DFT results

quartz (silica) [P3$_{2}$21, trigonal], silicon-site zirconium neighboring oxygen-site sulfur, μ$_{tot}$(q = +2) = 0 μB, μ$_{tot}$(q = +1) = 1 μB, q = +1 in a metastable atomic configuration | DD-r2SCAN (remark: it has rearranged away from the named sites; a lower electronic state was found; one vibration describes it poorly; such values missed their lab check) | mean number of phonons emitted (Huang–Rhys factor) on relaxing in charge state +2 from the charge +1 geometry 87 | ħω_eff, charge state q = +2, along the +2/+1 configuration coordinate 35 meV | mean number of phonons emitted (Huang–Rhys factor) on relaxing in charge state +1 from the charge +2 geometry 210 | ħω_eff, charge state q = +1, along the +2/+1 configuration coordinate 18 meV